Calculated properties

| Compound | Symmetry | Case | Functional | Result |
|---|---|---|---|---|
| Si3N4 | - | recoiling N atom, β-Si3N4 structure, on a threefold axis, bonded to 3 Si, 182-atom cell at 0 K, kicked along [-0.17 -0.01 0.19 -1], 70° from pointing at a bonded neighbour, on a line that passes 1.2 Å from the N atom 3.8 Å ahead, one trajectory after a recoil of 15.7 eV | r²SCAN molecular dynamics | t(E$_{pot}$,max) 38.7 fs; distance between the recoiling atom and its original site at the time of maximum PE 1.99 Å; minimum N–N pair separation r$_{min}$ attained in the simulation box 1.54 Å; minimum N–Si pair separation r$_{min}$ attained in the simulation box 1.48 Å; minimum Si–Si pair separation r$_{min}$ attained in the simulation box 2.38 Å |
| ordered Si$_{0.5}$Ge$_{0.5}$ | F$\bar{4}$3m | PKA on the Si sublattice, PKA bonded to 4 Ge, 144-atom supercell, T = 0 K, recoil about 3° off [$\bar{1}$$\bar{1}$$\bar{1}$] and 68° from the direction to a bonded neighbor, impact parameter 2.1 Å with the Ge atom 4.1 Å ahead, single trajectory at a PKA energy of 9.95 eV | r²SCAN molecular dynamics | t(E$_{pot}$,max) 286.2 fs; distance between the recoiling atom and its original site at the time of maximum PE 5.06 Å; minimum Ge–Ge pair separation r$_{min}$ attained in the simulation box 2.83 Å; minimum Ge–Si pair separation r$_{min}$ attained in the simulation box 2.24 Å; minimum Si–Si pair separation r$_{min}$ attained in the simulation box 2.39 Å |